DFT results

r2SCAN on HSE06 geometries predicts that substitutional manganese on the silicon site in 4H-silicon carbide (4H polytype, charge -1, spin 2, on the quasi-cubic site of Si, about Cs symmetry, nucleus: C with 3 Si at 1.85 to 1.87 Å and 1 Mn at 2.01 Å, 2.01 Å from the atom with the most spin) (remark: in a test radical the isotropic part was over 25% off the all-electron value) has an A_iso(¹³C) of -14.2 MHz and a ¹³C anisotropic hyperfine parameter b (A∥ = a + 2b) of -2.24 MHz. hybrid DFT (HSE06) predicts that a substitutional chlorine impurity in cubic diamond (carbon) (charge +1, spin 1, about C2v symmetry, nucleus: C with 4 C at 1.53 to 1.56 Å, 2.55 Å from the atom with the most spin, mean of 2 alike) has an A_iso(¹³C) of 7.59 MHz, a ¹³C anisotropic hyperfine parameter b (A∥ = a + 2b) of -0.48 MHz, an atomic spin population (Voronoi partitioning) of 0.015 electrons, a s-projected spin magnetization within the atom's PAW sphere of 0.002 electrons and a PAW-sphere p spin population of the atom of 0.009 electrons.